DFT results

NiCoB2 in #11 by r2SCAN+rVV10 → theoretical E_gap 0.00 eV
InGaAl2O6 in #146, neutral antisite Ga on the In sublattice (Ga_In), 40-atom supercell, elemental reference states by PET-OMat-S (machine-learned potential) → formation enthalpy -0.73 eV
ReFe3 in #194 by DFT (PBE) → average DOS within approximately ±0.2 eV of the Fermi level 1.032 states/eV per atom
CoNiGe2Si2 in #160 by DFT (PBEsol) → unit cell dimension a 3.873 Å, lattice parameter c 18.99 Å, calculated density 6.444 g/cc, average nearest-neighbor distance 2.352 Å, closest atom–atom distance 2.330 Å
Sc3Al2InN6 in #8 by r2SCAN meta-GGA → m_e* 0.46 mₑ
Ti2SeS(11-20) surface in #187, 8.2 Å thick layer by vdW-DF-cx → average DOS within approximately ±0.2 eV of the Fermi level 0.845 states/eV per atom
Ru in #225 by DFT (PBE) → K_0 311 GPa [experimental value: Ru (hcp, P63/mmc): bulk modulus 320.8 GPa]
Te2Se(100) surface in #5, 10.8 Å thick layer by LDA+SOC → E_vac − E_VBM 4.86 eV